| compound | symmetry | case | functional | volume [Å³ per atom] |
|---|---|---|---|---|
| orthorhombic Lu2FeCoC2 | Pmmm | (100) biaxial strain, ε = +1.2% | DFT (PBEsol) | 14.1 |